Calculated properties

r²SCAN+rVV10 gives the reaction O-H* + Hf(NMe2)4 → O-Hf(NMe2)3* + HNMe2 (Hf(NMe2)4 = tetrakis(dimethylamido)hafnium) at a full inhibitor layer of bis(dimethylamino)dimethylsilane (bound by SiMe2(NMe2)2 + H* → SiC4H12N* + C2H7N; 1.8 per nm²), less one molecule per cell, on a-Al2O3 slab with 7.2 surface OH per nm² (1.11 nm² of surface per supercell) (remark: one patch of a glass that a learned potential made; the slab has a lower form) a reacting H-N distance at the transition state of 1.51 Å, a reacting Hf-O distance at the transition state of 2.19 Å, a reacting O-H distance at the transition state of 1.08 Å and a reacting Hf-N distance at the transition state of 2.21 Å.